Computed values

| Compound | Space group | Case | Theory | Nearest-neighbor distance of Pt at the dislocation core, charge state 0 [angstrom] | Löwdin atomic charge of Pt at the dislocation core (defect charge state 0) [e] | Distance from the dislocation core center to the most stable site, q = 0 [angstrom] | Excess Voronoi cell volume in the defect-free core at its preferred segregation site (charge state 0) [%] |
|---|---|---|---|---|---|---|---|
| Si | Fd-3m | 90° Shockley partial dislocation with an Pt interstitial, Burgers vector 1/6⟨112⟩, line along ⟨110⟩, glide plane (111), core structure: glide set, with the double-period reconstruction, one defect per 15.4 Å of line | DFT-r2SCAN | 2.34 | 0.32 | 1.5 | 3.7 |